Calculated properties

hybrid DFT (HSE06) predicts that a Mn_Hf center in monoclinic HfO2 (P21/c) (charge 0, spin 3/2, about C1 symmetry, nucleus: O with 1 Mn at 1.84 Å and 2 Hf at 2.09 to 2.15 Å, 1.84 Å from the atom with the most spin) has a Fermi contact hyperfine coupling a_iso of ¹⁷O of 1.28 MHz, an anisotropic ¹⁷O hyperfine coupling constant b (A∥ = a + 2b) of 5.12 MHz, a ¹⁷O quadrupole coupling constant of -5.13 MHz, a η of 0.32, a local spin population from Voronoi analysis of 0.009 electrons and a spin-up minus spin-down s occupation in the atom's PAW sphere of -0.001 electrons.
hybrid DFT (HSE06) predicts that the (Ga_Si–N_O) defect complex in alpha-quartz SiO2 (P3221) (charge 0, spin 1, about C1 symmetry, nucleus: O with 2 Si at 1.59 to 1.63 Å, 2.7 Å from the atom with the most spin) has a Fermi contact hyperfine coupling a_iso of ¹⁷O of -3.03 MHz, an anisotropic ¹⁷O hyperfine coupling constant b (A∥ = a + 2b) of -1.13 MHz, a ¹⁷O quadrupole coupling constant of -5.10 MHz, a η of 0.32, a local spin population from Voronoi analysis of 0.014 electrons and a spin-up minus spin-down s occupation in the atom's PAW sphere of 0.001 electrons.